formula  symmetry  case  method  remark  result
tetragonal CdZn3Se4  #115  +1.5% biaxial strain parallel to (110), zero out-of-plane strain  Stillinger-Weber (force field)  without LO-TO splitting  highest zone-center phonon frequency 320 cm⁻¹
tetragonal Zr4Ta3TiGe4  #121  -  DFT-LDA  -  formation energy -0.74 eV per atom